DFT results

Calculations on a Zn atom (bonded to 4 O at 1.94 to 2.07 Å) in a-GaZnO (Ga:Zn = 1:5) (quenched sample no. 6, free of defects) with DFT-r2SCAN (remark: such values missed their lab check; a learned potential made the glass; the sign means little, as η is near 1) yield a quadrupole coupling C_Q of ⁶⁷Zn of -16.0 MHz and a field-gradient asymmetry η of 0.94.